Simulation summary

r2SCAN+SOC gives p-type conduction in GaO4Ta [I41md] a S (600 K, doping 1e+18 cm⁻³) of 666 uV/K, a S (600 K, doping 1e+19 cm⁻³) of 468 uV/K, a S (600 K, doping 1e+20 cm⁻³) of 273 uV/K and a S (600 K, doping 1e+21 cm⁻³) of 105 uV/K. r2SCAN+SOC gives electrons in MgHgTe2 [R3m] (remark: The undoped crystal's own electrons and holes change the coefficient by 10 μV/K or more up to 10¹⁸ per cm³ at 900 K, and the second set's often at heavier doping and lower temperature too. Those values hang on the gap, and on giving electrons and holes the same relaxation time. r2SCAN usually makes a gap too narrow. HSE06 gives these bands a gap of 0.74 eV) a S (600 K, doping 1e+18 cm⁻³) of -250 uV/K and a S (600 K, doping 1e+19 cm⁻³) of -104 uV/K. HSE06+SOC gives electrons as charge carriers in F6MgSnZn [P312] a S (600 K, doping 1e+18 cm⁻³) of -530 uV/K, a S (600 K, doping 1e+19 cm⁻³) of -334 uV/K, a S (600 K, doping 1e+20 cm⁻³) of -159 uV/K and a S (600 K, doping 1e+21 cm⁻³) of -92 uV/K. r2SCAN+SOC gives electrons as charge carriers in Ag6AsS6Sb [R3] a S (600 K, doping 1e+18 cm⁻³) of -599 uV/K, a S (600 K, doping 1e+19 cm⁻³) of -402 uV/K, a S (600 K, doping 1e+20 cm⁻³) of -217 uV/K and a S (600 K, doping 1e+21 cm⁻³) of -80 uV/K. r2SCAN+SOC gives p-type conduction in F3La [P63cm] a S (600 K, doping 1e+18 cm⁻³) of 760 uV/K, a S (600 K, doping 1e+19 cm⁻³) of 562 uV/K, a S (600 K, doping 1e+20 cm⁻³) of 366 uV/K and a S (600 K, doping 1e+21 cm⁻³) of 187 uV/K. r2SCAN+SOC gives electrons as charge carriers in Ba2O7SrTi2 [I4/mmm] a S (600 K, doping 1e+18 cm⁻³) of -605 uV/K, a S (600 K, doping 1e+19 cm⁻³) of -407 uV/K, a S (600 K, doping 1e+20 cm⁻³) of -215 uV/K and a S (600 K, doping 1e+21 cm⁻³) of -55 uV/K. HSE06+SOC predicts that p-type conduction in BaO [P63/mmc] has a S (600 K, doping 1e+18 cm⁻³) of 754 uV/K, a S (600 K, doping 1e+19 cm⁻³) of 555 uV/K, a S (600 K, doping 1e+20 cm⁻³) of 359 uV/K and a S (600 K, doping 1e+21 cm⁻³) of 175 uV/K. HSE06+SOC gives electrons as charge carriers in Ag2STe [Cmc21] a S (600 K, doping 1e+18 cm⁻³) of -47 uV/K, a S (600 K, doping 1e+19 cm⁻³) of -54 uV/K, a S (600 K, doping 1e+20 cm⁻³) of -92 uV/K and a S (600 K, doping 1e+21 cm⁻³) of -45 uV/K. HSE06+SOC predicts that electrons in YAgW2O8 [C2/m] has a S (600 K, doping 1e+18 cm⁻³) of -761 uV/K, a S (600 K, doping 1e+19 cm⁻³) of -562 uV/K, a S (600 K, doping 1e+20 cm⁻³) of -364 uV/K and a S (600 K, doping 1e+21 cm⁻³) of -162 uV/K. r2SCAN+SOC gives electrons as charge carriers in O20Sn7Ti3 [Cmmm] a S (600 K, doping 1e+18 cm⁻³) of -668 uV/K, a S (600 K, doping 1e+19 cm⁻³) of -471 uV/K, a S (600 K, doping 1e+20 cm⁻³) of -277 uV/K and a S (600 K, doping 1e+21 cm⁻³) of -106 uV/K. HSE06+SOC predicts that electrons as charge carriers in inverse perovskite GeOSr3 [Pnma] has a S (600 K, doping 1e+18 cm⁻³) of -479 uV/K, a S (600 K, doping 1e+19 cm⁻³) of -290 uV/K and a S (600 K, doping 1e+20 cm⁻³) of -133 uV/K. HSE06+SOC gives electrons as charge carriers in Ag2F8PdSn [P-1] a S (600 K, doping 1e+18 cm⁻³) of -742 uV/K, a S (600 K, doping 1e+19 cm⁻³) of -543 uV/K, a S (600 K, doping 1e+20 cm⁻³) of -347 uV/K and a S (600 K, doping 1e+21 cm⁻³) of -158 uV/K. HSE06+SOC predicts that electrons as charge carriers in Cd4HgSe5 [R3m] has a S (600 K, doping 1e+18 cm⁻³) of -278 uV/K and a S (600 K, doping 1e+19 cm⁻³) of -115 uV/K. r2SCAN+SOC gives electrons as charge carriers in orthorhombic MgN2Si a S (600 K, doping 1e+18 cm⁻³) of -454 uV/K, a S (600 K, doping 1e+19 cm⁻³) of -260 uV/K and a S (600 K, doping 1e+20 cm⁻³) of -97 uV/K. r2SCAN+SOC predicts that p-type conduction in KO7P2Y [Cmcm] has a S (600 K, doping 1e+18 cm⁻³) of 793 uV/K, a S (600 K, doping 1e+19 cm⁻³) of 595 uV/K, a S (600 K, doping 1e+20 cm⁻³) of 398 uV/K and a S (600 K, doping 1e+21 cm⁻³) of 210 uV/K. r2SCAN+SOC predicts that holes in NaBa2ReO6 [Fm-3m] has a S (600 K, doping 1e+18 cm⁻³) of 840 uV/K, a S (600 K, doping 1e+19 cm⁻³) of 642 uV/K, a S (600 K, doping 1e+20 cm⁻³) of 443 uV/K and a S (600 K, doping 1e+21 cm⁻³) of 245 uV/K. r2SCAN+SOC gives electrons as charge carriers in Cl6Cs2Pb [Fm-3m] a S (600 K, doping 1e+18 cm⁻³) of -493 uV/K, a S (600 K, doping 1e+19 cm⁻³) of -298 uV/K and a S (600 K, doping 1e+20 cm⁻³) of -126 uV/K. HSE06+SOC predicts that electrons as charge carriers in As2Ba2Cd [Cmc21] has a S (600 K, doping 1e+18 cm⁻³) of -367 uV/K, a S (600 K, doping 1e+19 cm⁻³) of -184 uV/K and a S (600 K, doping 1e+20 cm⁻³) of -77 uV/K. HSE06+SOC predicts that p-type conduction in As3GeInZn [Cm] has a S (600 K, doping 1e+18 cm⁻³) of 194 uV/K, a S (600 K, doping 1e+19 cm⁻³) of 290 uV/K, a S (600 K, doping 1e+20 cm⁻³) of 145 uV/K and a S (600 K, doping 1e+21 cm⁻³) of 62 uV/K. r2SCAN+SOC predicts that holes in Li2TaO3 [C2/m] (remark: The undoped crystal's own electrons and holes change the coefficient by 10 μV/K or more up to 10¹⁸ per cm³ at 600 K and up to 10¹⁹ at 900 K, and the second set's often at heavier doping and lower temperature too. Those values hang on the gap, and on giving electrons and holes the same relaxation time. r2SCAN usually makes a gap too narrow. HSE06 gives these bands a gap of 1.46 eV) has a S (600 K, doping 1e+18 cm⁻³) of 458 uV/K, a S (600 K, doping 1e+19 cm⁻³) of 500 uV/K, a S (600 K, doping 1e+20 cm⁻³) of 309 uV/K and a S (600 K, doping 1e+21 cm⁻³) of 138 uV/K. r2SCAN+SOC predicts that electrons as charge carriers in CdHgTe2 [R3m] (remark: The undoped crystal's own electrons and holes change the coefficient by 10 μV/K or more up to 10¹⁸ per cm³ at 600 K and up to 10¹⁹ at 900 K, and the second set's often at heavier doping and lower temperature too. Those values hang on the gap, and on giving electrons and holes the same relaxation time. r2SCAN can close a real gap. HSE06 gives these bands a gap of 0.32 eV) has a S (600 K, doping 1e+18 cm⁻³) of -80 uV/K and a S (600 K, doping 1e+19 cm⁻³) of -79 uV/K. r2SCAN+SOC predicts that electrons in BaP2 [P21/c] (remark: The undoped crystal's own electrons and holes change the coefficient by 10 μV/K or more up to 10¹⁹ per cm³ at 900 K, and the second set's often at heavier doping and lower temperature too. Those values hang on the gap, and on giving electrons and holes the same relaxation time. r2SCAN usually makes a gap too narrow. HSE06 gives these bands a gap of 1.12 eV) has a S (600 K, doping 1e+18 cm⁻³) of -518 uV/K, a S (600 K, doping 1e+19 cm⁻³) of -324 uV/K, a S (600 K, doping 1e+20 cm⁻³) of -149 uV/K and a S (600 K, doping 1e+21 cm⁻³) of -73 uV/K. r2SCAN+SOC predicts that p-type conduction in O10P2Sn5 [P-1] has a S (600 K, doping 1e+18 cm⁻³) of 695 uV/K, a S (600 K, doping 1e+19 cm⁻³) of 497 uV/K, a S (600 K, doping 1e+20 cm⁻³) of 302 uV/K and a S (600 K, doping 1e+21 cm⁻³) of 130 uV/K. r2SCAN+SOC gives p-type conduction in AuLaSTe [R-3m] (remark: The undoped crystal's own electrons and holes change the coefficient by 10 μV/K or more up to 10¹⁹ per cm³ at 300 K, up to 10²⁰ at 600 K and up to 10²⁰ at 900 K, and the second set's often at heavier doping and lower temperature too. Those values, of which some even have their sign reversed, hang on the gap, and on giving electrons and holes the same relaxation time. r2SCAN can close a real gap) a S (600 K, doping 1e+18 cm⁻³) of -39 uV/K, a S (600 K, doping 1e+19 cm⁻³) of -10 uV/K, a S (600 K, doping 1e+20 cm⁻³) of 103 uV/K and a S (600 K, doping 1e+21 cm⁻³) of 44 uV/K.